Calculated properties

a single Ti adatom on bare cubic TaN(100), distorted, unreacted with the surface / r2SCAN+rVV10 (remark: this method missed its lab check; the intact adatom is only metastable; the slab's magnetism may be an artefact; a soft, vacancy-free slab, unlike the real crystal) / adatom binding energy Eb, free-atom reference (positive = bound) 3.56 eV
a-LaAlO3, one N2 molecule, in the limiting constriction of one cell, whose centre lies 1.47 Å from the nearest atom of the undistorted network, shortest contact 2.46 Å for N···O / transition-state theory on r2SCAN+rVV10 (remark: not checked against measurements; a learned potential made the glass; bonds of the glass change; the gas only turns or shifts at the saddle; one of the path's saddles is unconfirmed, so the barrier may be too low; a lower path may be missing; uncertain by an order of magnitude or more; a real film may be far more permeable) / log10 P at 25 °C for that cell (dilute-gas permeability P in mol/(m·s·Pa)) -64.5 / log10 P at 200 °C for that cell (dilute-gas permeability P in mol/(m·s·Pa)) -46.2 / log10 P at 400 °C for that cell (dilute-gas permeability P in mol/(m·s·Pa)) -36.9
amorphous In-Ga oxide (In:Ga = 3:1), In atom (neighbours O at 2.09, 2.11, 2.17 and 2.21 Å; H at 1.86 Å; nearest metal Ga at 3.40 Å; 1.86 Å from the defect) at an O vacancy with one H 2.6 Å away (charge 0; as H on metal; the missing O was bonded to 2 In and 1 Ga; the metals nearest to the vacant site are Ga at 1.9 Å, In at 2.3 Å, In at 2.3 Å, Ga at 3.0 Å and In at 3.4 Å) / LAK on r2SCAN geometries (remark: not checked against measurements; a learned potential made the glass; the isotropic part lacks core polarization; this form is never the stable one in HSE06) / isotropic hyperfine interaction with the indium-115 nucleus -149 MHz / ¹¹⁵In hyperfine coupling tensor principal component (smallest in magnitude) -137 MHz / ¹¹⁵In hyperfine coupling tensor principal component (intermediate in magnitude) -154 MHz / ¹¹⁵In hyperfine coupling tensor principal component (largest in magnitude) -156 MHz
zinc-blende InAs in F-43m, interstitial Mg, charge +2 / HSE06 / Mg–As distance to the 4 nearest As neighbors 2.64 angstrom / k_stretch(Mg–As) for the 4 nearest As atoms 2.7 eV/Å² / Mg–In distance to the 6 nearest In neighbors 3.18 angstrom / k_stretch(Mg–In) for the 6 nearest In atoms 1.5 eV/Å²